First-principles data

When SiGeS2 (C2) is calculated with RPA@r²SCAN, the energy relative to the composition-weighted average of SiS and GeS in their Imma forms is -10.24 meV/atom.